RbNa2LiF4 (Cmcm) by r2SCAN => n(Rb 4p) per atom summed over filled states 5.9, occupied Rb 4p band center relative to the valence band maximum -7.24 eV, n(F 2p) per atom summed over filled states 5.8, occupied F 2p band center relative to the valence band maximum -0.74 eV